A sheet of BiSbSTe2 in R3m (3 layers) was studied in PBE+D3(BJ), where its mean distance to the nearest neighbour equals 2.929 Å, its height between the outermost atoms equals 26.64 Å and its mean spacing of the layers equals 9.711 Å.
HgZnSeSO8 in Pm was studied in SevenNet-l3i5 (machine-learned potential) (remark: doubtful: the cell and its end members may not have kept one structure), where its energy of mixing from HgZnSe2O8 and HgZnS2O8 in the Pm structure equals -4.504 meV/atom.
Within PBE, CoRu in P3m1 is found to have a density of states within about 0.4 eV of the Fermi level of 1.194 states/eV per atom, a spin polarisation near the Fermi level of -6.60 % and a largest spin moment on one atom of 1.492 μB.
a (100)-oriented HfTi surface in C2 (10.5 Å thick film) was studied in PBEsol, where its mean distance to the nearest neighbour equals 2.797 Å, its distance between the film's outermost nuclei equals 9.123 Å and its shortest distance between two atoms equals 2.677 Å.
Mg<sub>2</sub>N<sub>4</sub>SiSn in I-4 was studied in LDA (remark: doubtful: it includes the strain energy of another functional's geometry), where its formation energy equals -1.17 eV/atom.
Au substituting for Cd in MgCdZnO3 in P21/m (1 in 4) was studied in PBEsol, where its substitution energy equals 3.12 eV.
MgO<sub>6</sub>Si<sub>2</sub>Zn in Cm was studied in PBEsol, where its mean electron effective mass equals 0.36 m_e.
Within PBE+D3(BJ), a nanosheet of 2H-NbS<sub>2</sub> (4-layer stack) is found to have a mean distance to the nearest neighbour of 2.467 Å, a height between the outermost atoms of 21.09 Å and a mean spacing of the layers of 5.984 Å.
Within r2SCAN, the neutral selenium vacancy in 2H-Se<sub>2</sub>W in P6<sub>3</sub>/mmc (24-atom host supercell, W-rich regime) (remark: doubtful: it includes the strain energy of another functional's geometry) is found to have a formation energy of 2.17 eV.
a (11-20)-oriented alpha-GaLiO<sub>2</sub> surface (7.3 Å thick film) was studied in HSE06@PBE, where its theoretical smallest direct gap equals 4.132 eV. Experimentally, bulk GaLiO2 (orthorhombic, Pna21) has a band gap of 5.6 eV.
Within PBEsol, a tungsten atom occupying a hafnium lattice site in HfSi<sub>2</sub>Ti in P2<sub>1</sub>/m (W doping level: 12.5%) is found to have a lattice constant a of 5.075 Å, a lattice constant b of 3.678 Å, a lattice constant c of 6.621 Å, a mean distance from the doped site to its 7 nearest neighbours of 2.633 Å and a change in volume per atom of -1.411 %.
Within LDA, neutral antisite aluminum on the titanium sublattice in Al<sub>6</sub>TaTi in Cmmm (supercell size: 32 atoms) is found to have a density of states within about 0.4 eV of the Fermi level of 0.325 states/eV per atom.